First-principles data

Mn diffusion along the Σ3 (111)[1-10] symmetric tilt grain boundary in bcc Mo; r²SCAN (remark: this method missed its lab check); segregation energy from its most stable site in bulk Mo (negative if bound) -0.55 eV